Calculated properties

[ωB97M-V//ωB97X-D3(BJ)] the gas-phase dissociation NCl2Br⁺ → NCl2⁺ + Br (remark: not checked against measurements): dissociation energy at 0 K = 1.64 eV
[ωB97M-V//ωB97X-D3(BJ)] H2O2⁺ → H⁺ + HO2 in the gas phase, parent molecule: hydrogen peroxide (remark: not checked against measurements): dissociation energy at 0 K = 6.58 eV
[ωB97M-V//ωB97X-D3(BJ)] loss of NSi2H6 from gas-phase AlCl2(NSi2H6)⁺ to form AlCl2⁺ (remark: not checked against measurements): dissociation energy at 0 K = 3.12 eV
[ωB97M-V//ωB97X-D3(BJ)] the gas-phase dissociation CHF2CHF⁻ (in loosely held pieces) → C2HF3⁻ + H, parent molecule: 1,2,2-trifluoroethyl radical (remark: not checked against measurements): dissociation energy at 0 K = 4.29 eV
[ωB97M-V//ωB97X-D3(BJ)] the gas-phase dissociation SnFI2⁺ → SnI2⁺ (rearranged) + F (remark: not checked against measurements): dissociation energy at 0 K = 3.71 eV
[ωB97M-V//ωB97X-D3(BJ)] gas-phase dissociation SbCl2(NHMe)⁻ → SbCl(NHMe) + Cl⁻ (remark: not checked against measurements): dissociation energy at 0 K = 1.47 eV
[ωB97M-V//ωB97X-D3(BJ)] the gas-phase dissociation BCl2(OSiMe3)⁻ → BCl2 + OSiMe3⁻ (remark: not checked against measurements; the ion is at best metastable; a dipole-bound anion wouldn't show in this basis): dissociation energy at 0 K = 3.38 eV
[ωB97M-V//ωB97X-D3(BJ)] the gas-phase dissociation TaCl2(OEt)⁺ → TaCl2 + OEt⁺ (rearranged) (remark: not checked against measurements; a ground state's spin is unsure): dissociation energy at 0 K = 4.54 eV
[ωB97M-V//ωB97X-D3(BJ)] gas-phase dissociation ZnEtBr⁻ → ZnEt + Br⁻ (remark: not checked against measurements): dissociation energy at 0 K = 1.09 eV
[ωB97M-V//ωB97X-D3(BJ)] gas-phase dissociation AlMe3(OH2)⁻ → AlMe3⁻ + H2O (remark: not checked against measurements; more diffuse functions might bind the anion more): dissociation energy at 0 K = 0.94 eV
[ωB97M-V//ωB97X-D3(BJ)] unimolecular decomposition NiCl2(C2H4)⁻ → C2H4 + NiCl2⁻ in vacuum (remark: not checked against measurements): dissociation energy at 0 K = 0.43 eV
[ωB97M-V//ωB97X-D3(BJ)] SiFBr2I⁺ → SiBr2I⁺ + F (gas phase) (remark: not checked against measurements): dissociation energy at 0 K = 3.89 eV
[ωB97M-V//ωB97X-D3(BJ)] gas-phase dissociation RuCpCl(CO)⁺ → RuCpCl⁺ + CO (remark: not checked against measurements): dissociation energy at 0 K = 1.27 eV
[ωB97M-V//ωB97X-D3(BJ)] gas-phase dissociation Al(SiMe3)Cl2⁺ → AlCl2⁺ + SiMe3 (remark: not checked against measurements): dissociation energy at 0 K = 2.32 eV
[ωB97M-V//ωB97X-D3(BJ)] unimolecular decomposition InCl2(PH3)⁻ → Cl + InCl(PH3)⁻ in vacuum (remark: not checked against measurements): dissociation energy at 0 K = 4.79 eV
[ωB97M-V//ωB97X-D3(BJ)] unimolecular decomposition MoH2⁻ → H + MoH⁻ in vacuum (remark: not checked against measurements; a ground state's spin is unsure): dissociation energy at 0 K = 2.93 eV
[ωB97M-V//ωB97X-D3(BJ)] gas-phase dissociation SiH3(NHtBu)⁺ → SiH3⁺ + NHtBu (remark: not checked against measurements): dissociation energy at 0 K = 3.79 eV
[ωB97M-V//ωB97X-D3(BJ)] the gas-phase dissociation BCl2(NEtMe)⁺ → BCl(NEtMe) + Cl⁺ (remark: not checked against measurements): dissociation energy at 0 K = 9.26 eV
[ωB97M-V//ωB97X-D3(BJ)] MoOF3⁺ → F⁺ + MoOF2 in the gas phase (remark: not checked against measurements): dissociation energy at 0 K = 12.80 eV
[ωB97M-V//ωB97X-D3(BJ)] PHF2⁺ → PF2⁺ + H (gas phase) (remark: not checked against measurements): dissociation energy at 0 K = 1.53 eV
[ωB97M-V//ωB97X-D3(BJ)] W(O)H⁺ → WH⁺ + O (gas phase) (remark: not checked against measurements): dissociation energy at 0 K = 7.09 eV
[ωB97M-V//ωB97X-D3(BJ)] gas-phase reaction ZrOI2⁻ → ZrI2 + O⁻ (remark: not checked against measurements): dissociation energy at 0 K = 8.40 eV
[ωB97M-V//ωB97X-D3(BJ)] the gas-phase dissociation SnI2⁻ → SnI⁻ + I (remark: not checked against measurements): dissociation energy at 0 K = 2.98 eV
[ωB97M-V//ωB97X-D3(BJ)] the gas-phase dissociation V(NEtMe)4⁻ → V(NEtMe)3⁻ + NEtMe (remark: not checked against measurements): dissociation energy at 0 K = 2.82 eV
[ωB97M-V//ωB97X-D3(BJ)] gas-phase dissociation YEtCl2⁻ (rearranged) → YEtCl + Cl⁻ (remark: not checked against measurements): dissociation energy at 0 K = 2.95 eV
[ωB97M-V//ωB97X-D3(BJ)] the gas-phase dissociation Al(NH2)3⁺ → Al(NH2)2 + NH2⁺ (remark: not checked against measurements): dissociation energy at 0 K = 6.82 eV
[ωB97M-V//ωB97X-D3(BJ)] W⁻ formation from gas-phase WS⁻ by sulfur atom loss (remark: not checked against measurements; includes a large, rough spin-orbit shift; a ground state's spin is unsure): dissociation energy at 0 K = 5.63 eV
[ωB97M-V//ωB97X-D3(BJ)] the gas-phase dissociation Ru(CO)3(thf)⁺ → Ru(CO)2(thf) + CO⁺, thf: tetrahydrofuran (remark: not checked against measurements): dissociation energy at 0 K = 9.36 eV
[ωB97M-V//ωB97X-D3(BJ)] gas-phase reaction ZrCl2Br2⁻ → ZrCl2Br + Br⁻ (remark: not checked against measurements): dissociation energy at 0 K = 2.67 eV
[ωB97M-V//ωB97X-D3(BJ)] BCl2Br⁺ → BClBr⁺ + Cl (gas phase) (remark: not checked against measurements): dissociation energy at 0 K = 1.46 eV
[ωB97M-V//ωB97X-D3(BJ)] the gas-phase dissociation NHSiMe3⁻ → SiMe3 + NH⁻, parent molecule: trimethylsilylaminyl radical (remark: not checked against measurements): dissociation energy at 0 K = 5.49 eV
[ωB97M-V//ωB97X-D3(BJ)] gas-phase dissociation Ru(allyl)Br(CO)⁺ → Ru(allyl)(CO)⁺ + Br (remark: not checked against measurements): dissociation energy at 0 K = 2.13 eV